Calculated properties

HSE06 run on cubic PtBaSi (P2_13, No. 198) finished: calculated band gap = 0.00 eV
HSE06 run on Tl2ZrI5Cl (I4mm) finished: calculated band gap = 2.13 eV